DFT results

## NiCoRu (space group I4mm), (100) surface, 10.2 Å film
r2SCAN+rVV10 results
magnetization M: 1.24 μB/atom

## InAgMg2Se4 (space group Cm), (010) surface, 10.6 Å film
r2SCAN+rVV10 results
E_vac − E_CBM: 4.24 eV